DFT results

We ran DFT (PBEsol) on the surface step with line direction [-111] on the (211) plane of W in Im-3m (no reconstruction, monolayer-high, from the (734) vicinal surface with 15.6 Å wide terraces) (remark: rough, as it depends on the slab's thickness; such dipoles came out smaller than the few measured ones) and found that its step dipole moment per period (positive if it lowers the work function) is -0.027 D. We ran DFT (PBEsol) on the B step (close-packed, with a triangular microfacet) on the (111) surface of Co in Fm-3m (unreconstructed, one layer high, from the vicinal (221) surface with terraces 7.1 Å wide) (remark: such dipoles came out smaller than the few measured ones) and found that its step dipole moment per period (positive if it lowers the work function) is 0.220 D.